Simulation summary

crystal; space group; case; theory; remark; result; experiment
HfZrIrW3; R3m; -; MACE-MPA-0 (machine-learned potential); -; Debye characteristic temperature from elastic data 305.2 K; -
tetragonal ZrYGe; No. 129; (100) facet, 8.3 Å thick film; HSE12s; -; density of states within about 0.2 eV of the Fermi energy 0.848 states/eV per atom; -
orthorhombic Pt5Zn3V; No. 44; -; WC; -; density of states within about 0.4 eV of the Fermi energy 0.669 states/eV per atom; -
monoclinic Sb4O5Cl2; No. 14; Se at the Cl position, 1 out of 8; HSE; -; energy of substitution 2.50 eV; -
tetragonal GaAg2ScS4; No. 82; Zn at the Ga position, 1 out of 5; HSE; -; "computed maximum gap around the Fermi energy 2.961 eV; computed gap between the highest occupied and lowest unoccupied levels 0.000 eV"; -
tetragonal Zn5AuPd4; No. 123; neutral Zn on the Au site, 40-atom supercell, referenced to the pure elements; GGA-PBEsol; -; energy of formation 0.30 eV; -
BiTe2; C2/m; neutral Bi-on-Te antisite (site 4 of 4), 36-atom cell, Te-rich; rVV10; -; energy of formation 0.83 eV; -
monoclinic GaInTe3; No. 9; (010) facet, 12.8 Å thick film; HSE12s; doubtful: it includes the strain energy of another functional's geometry; γ_surf 0.25 J m-2; -
tetragonal In4CuAu; No. 123; neutral Au on the Cu site, 24-atom supercell, referenced to the pure elements; r2SCAN+SOC; -; energy of formation -0.74 eV; -
Co3Si; Cmcm; (001) surface, 7.3 Å film; HSE; doubtful: the cells may be in different spin or electronic states, so their differences needn't come from the stated change; work function φ 4.50 eV; -
corundum-type vanadium(III) oxide; -; -; DFT-LDA; -; "density of states within about 0.4 eV of the Fermi energy 0.826 states/eV per atom; spin polarization P close to the Fermi level 48.42 %; highest spin moment of any atom 1.285 μ_B"; ordered moment = 1.2 μB (for V)
monoclinic Sn2CdBeAs4; No. 5; -; r²SCAN; -; average volume per atom 25.2 A^3/atom; -
A15 V3Ge; No. 223; W at the vanadium position, 1 out of 24; HSE; -; density of states within about 0.4 eV of the Fermi energy 0.839 states/eV per atom; -
monoclinic ZnN2H4Te; No. 4; neutral H vacancy (site 1 of 4), 32 atoms/cell; DFT-LDA; -; "total magnetic moment per cell 1 μ_B; highest spin moment of any atom 0.397 μ_B"; -
tetragonal Pt2ZrSi2; No. 129; (100) facet, 3.9 Å thick film; optPBE-vdW; -; work function φ 4.27 eV; -
orthorhombic Ni5Pt2Fe; No. 65; neutral Ni vacancy (site 3 of 3), 32 atoms/cell; rev-vdW-DF2; -; "density of states within about 0.4 eV of the Fermi energy 1.240 states/eV per atom; spin polarization P close to the Fermi level -35.64 %; total magnetic moment per cell 25.51 μ_B; highest spin moment of any atom 2.909 μ_B"; -